Calculated properties

The (001) surface of pyrite-type FeTe2 [Pa-3] (12.4 Å film) was studied in LDA, where its ionization potential equals 4.8 eV.

Within HSEsol, a tetragonal BeZn<sub>3</sub>Se<sub>4</sub>(100) slab [#121] (thickness t = 11.0 Å) is found to have an ionization potential of 6.6 eV.

Within r²SCAN, a trigonal In<sub>2</sub>Ga<sub>2</sub>AsSb<sub>3</sub>(11-20) slab [#156] (thickness t = 8.8 Å) is found to have an ionization potential of 5.0 eV.

Within HSE, a rhombohedral LaAgSeTe(11-20) slab [#166] (thickness t = 9.5 Å) is found to have an ionization potential of 5.1 eV.

a tetragonal GeSi<sub>2</sub>(110) slab [#141] (H-terminated 8.3 Å slab) was studied in HISS, where its ionization potential equals 5.6 eV.

Within HISS+SOC, a rhombohedral Cs<sub>3</sub>GaF<sub>6</sub>(11-20) slab [#148] (thickness t = 6.7 Å) is found to have an ionization potential of 8.7 eV.

The (010) surface of MgMnF4 [C2/c] (10.8 Å film) was studied in HSE, where its ionization potential equals 7.7 eV.

a tetragonal CsLiI<sub>2</sub>(100) slab [#129] (thickness t = 11.0 Å) was studied in HISS, where its ionization potential equals 6.8 eV.